Calculated properties

Task: estimate the WC result for an Ag substitutional on Cu (3-fold site) in Cu4LaCa2Si4 (space group C2/m) (1 in 12).
Answer: N(E) within ~0.4 eV of EF 0.453 states/eV per atom

Task: estimate the r2SCAN+rVV10 result for the (11-20) surface of KIrF6 (space group R-3m) (11.4 Å film).
Answer: electron affinity χ 7.22 eV

Task: estimate the HISS result for a neutral Y vacancy (14-fold site) in SnNi2Y5 (space group Fmmm) (32-atom cell).
Answer: N(E) within ~0.4 eV of EF 0.747 states/eV per atom

Task: estimate the r2SCAN result for the (11-20) surface of TlCdInBr6 (space group P312) (3.5 Å film).
Answer: electron affinity χ 3.39 eV